Calculated properties

Within r2SCAN meta-GGA, Pb4SnTe5 (I4/mmm) is found to have an energy of formation of -0.46 eV/atom. Within r2SCAN+SOC, Na$_{4}$BaAs$_{2}$ (R$\bar{3}$m) (remark: doubtful: it includes the strain energy of another functional's geometry) is found to have an energy of formation of -0.76 eV/atom. Within MS-PBEl, a sheet of Te2As2S (R-3m) (1 layer) (remark: doubtful: it includes the strain energy of another functional's geometry) is found to have an energy of formation of -0.01 eV/atom. Within r2SCAN meta-GGA, Zn$_{2}$Ge$_{2}$SbP$_{3}$ (C2) is found to have an energy of formation of -0.19 eV/atom. YZnAl (P$\bar{6}$2m) was studied in mBEEF (remark: doubtful: it includes the strain energy of another functional's geometry), where its energy of formation equals -0.50 eV/atom. Mg$_{2}$Ir$_{2}$Si (P4/mbm) was studied in r2SCAN meta-GGA, where its energy of formation equals -0.60 eV/atom. Within DFT (PBEsol), Pb$_{4}$CdS$_{5}$ (I4/m) is found to have an energy of formation of -0.55 eV/atom. Ba2SrAu3O6 (C2/m) was studied in WC, where its energy of formation equals -1.45 eV/atom.